| formula | case | theory | remark | outward kinetic energy of escaped oxygen (estimated, 12.47 eV recoil) [eV] |
|---|---|---|---|---|
| bare tetragonal SrTiO3(001), SrO-ended | recoil ejection of O from the surface, kick along the outward normal to the O atom, which has 1 O-Ti and 4 O-Sr bonds to the surface and is outermost, 1.21 nm² cell at 0 K | r²SCAN molecular dynamics | not checked against measurements | 3.05 |